First-principles data

| compound | space group | functional | result |
|---|---|---|---|
| tetragonal Al2Ir2La | No. 129 | r2SCAN | 11 component of the elastic stiffness tensor in Voigt notation 214 GPa; 12 component of the elastic stiffness tensor in Voigt notation 94.5 GPa; 13 component of the elastic stiffness tensor in Voigt notation 108 GPa; 33 component of the elastic stiffness tensor in Voigt notation 201 GPa; 44 component of the elastic stiffness tensor in Voigt notation 39.7 GPa; 66 component of the elastic stiffness tensor in Voigt notation 44.8 GPa |
| SrP2O6 | P21/c | r2SCAN | 44 component of the elastic stiffness tensor in Voigt notation 27.8 GPa; 55 component of the elastic stiffness tensor in Voigt notation 34.0 GPa; 66 component of the elastic stiffness tensor in Voigt notation 29.4 GPa; 15 component of the elastic stiffness tensor in Voigt notation 1.2 GPa; 25 component of the elastic stiffness tensor in Voigt notation -1.7 GPa; 35 component of the elastic stiffness tensor in Voigt notation -1.6 GPa |
| monoclinic AgFeO8Se2 | No. 12 | r2SCAN+U | 11 component of the elastic stiffness tensor in Voigt notation 79.3 GPa; 12 component of the elastic stiffness tensor in Voigt notation 44.7 GPa; 13 component of the elastic stiffness tensor in Voigt notation 26.0 GPa; 22 component of the elastic stiffness tensor in Voigt notation 164 GPa; 23 component of the elastic stiffness tensor in Voigt notation 42.3 GPa; 33 component of the elastic stiffness tensor in Voigt notation 60.1 GPa |
| orthorhombic LaMgZn10 | No. 47 | r2SCAN | 11 component of the elastic stiffness tensor in Voigt notation 170 GPa; 12 component of the elastic stiffness tensor in Voigt notation 56.9 GPa; 13 component of the elastic stiffness tensor in Voigt notation 25.8 GPa; 22 component of the elastic stiffness tensor in Voigt notation 132 GPa; 23 component of the elastic stiffness tensor in Voigt notation 47.3 GPa; 33 component of the elastic stiffness tensor in Voigt notation 148 GPa |
| RhCu11 | C2/m | r2SCAN | 44 component of the elastic stiffness tensor in Voigt notation 83.7 GPa; 55 component of the elastic stiffness tensor in Voigt notation 60.1 GPa; 66 component of the elastic stiffness tensor in Voigt notation 44.7 GPa; 15 component of the elastic stiffness tensor in Voigt notation 21.7 GPa; 25 component of the elastic stiffness tensor in Voigt notation 21.5 GPa; 35 component of the elastic stiffness tensor in Voigt notation -40.6 GPa |
| hexagonal Hf6MnSb2 | No. 189 | r2SCAN | 11 component of the elastic stiffness tensor in Voigt notation 213 GPa; 12 component of the elastic stiffness tensor in Voigt notation 99.8 GPa; 13 component of the elastic stiffness tensor in Voigt notation 81.6 GPa; 33 component of the elastic stiffness tensor in Voigt notation 148 GPa; 44 component of the elastic stiffness tensor in Voigt notation 87.7 GPa |
| orthorhombic AuLaZn2 | No. 63 | r2SCAN | 44 component of the elastic stiffness tensor in Voigt notation 31.7 GPa; 55 component of the elastic stiffness tensor in Voigt notation 36.1 GPa; 66 component of the elastic stiffness tensor in Voigt notation 12.6 GPa |
| monoclinic CaSiO3 (monocalcium silicate) | No. 15 | r2SCAN | 11 component of the elastic stiffness tensor in Voigt notation 164 GPa; 12 component of the elastic stiffness tensor in Voigt notation 69.5 GPa; 13 component of the elastic stiffness tensor in Voigt notation 43.9 GPa; 22 component of the elastic stiffness tensor in Voigt notation 134 GPa; 23 component of the elastic stiffness tensor in Voigt notation 53.9 GPa; 33 component of the elastic stiffness tensor in Voigt notation 241 GPa |
| orthorhombic In3Pt2Sc2Y | No. 38 | r2SCAN | 44 component of the elastic stiffness tensor in Voigt notation 42.7 GPa; 55 component of the elastic stiffness tensor in Voigt notation 53.6 GPa; 66 component of the elastic stiffness tensor in Voigt notation 52.9 GPa |
| hexagonal Ge3Ta2Ti3 | No. 193 | r2SCAN | 11 component of the elastic stiffness tensor in Voigt notation 253 GPa; 12 component of the elastic stiffness tensor in Voigt notation 150 GPa; 13 component of the elastic stiffness tensor in Voigt notation 60.5 GPa; 33 component of the elastic stiffness tensor in Voigt notation 348 GPa; 44 component of the elastic stiffness tensor in Voigt notation 57.1 GPa |
| La2Ti3O9 | P-1 | r2SCAN | 24 component of the elastic stiffness tensor in Voigt notation -11.1 GPa; 25 component of the elastic stiffness tensor in Voigt notation 5.0 GPa; 26 component of the elastic stiffness tensor in Voigt notation -13.6 GPa; 34 component of the elastic stiffness tensor in Voigt notation -13.2 GPa; 35 component of the elastic stiffness tensor in Voigt notation -1.6 GPa; 36 component of the elastic stiffness tensor in Voigt notation -11.2 GPa |
| cubic HfIrMgPd | No. 216 | r2SCAN | 11 component of the elastic stiffness tensor in Voigt notation 191 GPa; 12 component of the elastic stiffness tensor in Voigt notation 157 GPa; 44 component of the elastic stiffness tensor in Voigt notation 73.2 GPa |